DFT-PBEsol predicts that Zn3CuO4 [Pm-3m, cubic] (remark: doubtful: the cell and its end members may not have kept one structure) has an energy of mixing ΔE_mix (reference states: ZnO and CuO, both in space group Fm-3m) of 1.537 meV per atom.